Simulation summary

La4GeSi (Pmmn) by DFT-r2SCAN => electrons per atom (filled shells, La 5d) 2.2, band centre from the Fermi level (filled shells, La 5d) -1.59 eV, electrons per atom (filled shells, La 4f) 0.2, band centre from the Fermi level (filled shells, La 4f) -1.17 eV, electrons per atom (filled shells, Ge 4s) 1.4, band centre from the Fermi level (filled shells, Ge 4s) -7.96 eV
PoS (P1) by r2SCAN+rVV10 => mean Bader basin volume (Po) 32.7 Å³, mean Bader basin volume (S) 25.3 Å³
MgAu7 intermetallic (Fm-3m) by DFT-r2SCAN => unscreened plasma energy of free electrons 7.80 eV, plasmonic quality −ε1/ε2 at 633 nm 3.8, sunlight absorbed by an opaque piece 21 %, daylight through a 10 nm film 58 %, mean interband ε2 from 800 to 2500 nm 14
CrI2F2 (Cmmm) by r2SCAN+U+rVV10 => electrons per atom (filled shells, Cr 3d) 4.1, band centre from the Fermi level (filled shells, Cr 3d) -4.08 eV, electrons per atom (filled shells, I 5p) 5.0, band centre from the Fermi level (filled shells, I 5p) -2.85 eV, electrons per atom (filled shells, F 2p) 5.6, band centre from the Fermi level (filled shells, F 2p) -6.51 eV
CoAu4Zn5 intermetallic (P4/mmm) by DFT-r2SCAN => resistivity times mean free path along worst axis 22.3 ×10⁻¹⁶ Ω m²
orthorhombic Cr3C2 by DFT-r2SCAN => mean Bader charge (Cr) 1.00 e, mean Bader charge (C) -1.50 e
ErH3S3O12-II by DFT-r2SCAN (remark: 4f levels left out) => energy above hull 0.0 meV/atom, density 3.49 g/cm³
ZnNaKP2O7 (P21/c) by DFT-r2SCAN => energy of formation -2.37 eV per atom
C7H10AgN3O3 (P-1) by r2SCAN+rVV10 shifted to the HSE06 gap => refractive index at long wavelengths 1.78, electronic permittivity 3.18, refractive index at 589 nm 1.82, birefringence at long wavelengths 0.241, birefringence at 589 nm 0.264, Abbe number 28
C8H6BrNS (P212121) by r2SCAN+rVV10 shifted to the HSE06 gap => onset of direct absorption at 1 per μm 2.99 eV, calculated onset above band gap 0.00 eV, onset of direct absorption at 10 per μm 3.01 eV, direct absorption at 589 nm 0.00 per μm, efficiency of an ideal solar cell 0.5 μm thick by direct absorption 4.6 %
lithium zirconium iodide (Li2ZrI6) (R-3) by r2SCAN+rVV10 => energy of formation -1.22 eV per atom
Au3Sb2F18 (P21/c) by r2SCAN+rVV10 => electrons per atom (filled shells, F 2p) 5.6, band centre from the valence band top (filled shells, F 2p) -3.38 eV